Calculated properties

[PET-MAD-S 1.6 (machine-learned potential)] monoclinic ordered Rb₀.₂Cs₀.₄K₀.₄F [C2/m]: shear sound speed (polycrystalline) = 1.860 km s⁻¹, elastic-constant Debye temperature T_D = 218.4 K
[optPBE-vdW] tetragonal TiMoCu [P4/nmm]: average volume per atom = 14.9 Å3/atom
[DFT-r2SCAN] orthorhombic Fe₂GaB₂ [Cmmm]: DOS within ~0.2 eV of E_F = 0.186 states/eV per atom, spin polarization near E_F = 24.69 %, maximum site-projected spin moment = 1.609 Bohr magnetons
[DFT-HSE06] La2GeMoO8 [I-4]: cell length a = 5.282 angstrom, lattice parameter c = 11.70 angstrom, density = 5.847 g/cm3, average nearest-neighbor distance ⟨d_NN⟩ = 1.892 angstrom
[PBEsol+D3(BJ)] MgBe2Zn2Se5 [R3m], on the lattice of MgBe2Zn2S5: computed minimum direct band gap = 2.660 eV
[DFT-PBEsol] monoclinic Sr₂Ca₄TeSe₅ [C2]: K_0 = 47 GPa
[DFT-r2SCAN] BaCuZnIn [R3m], on the lattice of BaPtZnIn: average nearest-neighbor distance ⟨d_NN⟩ = 2.858 angstrom, average Cu-site bond length (6 nearest neighbors) = 2.683 angstrom
[DFT-HSE06] hexagonal K₂ZrH₆ [P6̄2m]: lowest optical phonon frequency at Γ (imaginary shown as negative) = 78.54 1/cm
[MACE-MPA-0 (machine-learned potential)] rhombohedral Li₃Ag₃Sb₂O₈ [R3]: highest Γ-point phonon frequency of the simulation cell = 694.0 1/cm
[DFT-HSE06] tetragonal MgTiZn [P4/nmm]: DOS within ~0.2 eV of E_F = 0.459 states/eV per atom
[DFT-r2SCAN] Al2S2Se [I41md]: CBM effective mass = 0.40 m_0
[r²SCAN+D3(BJ)-ATM] Ba4P2ClBr [P2/m]: ε_s = 13.7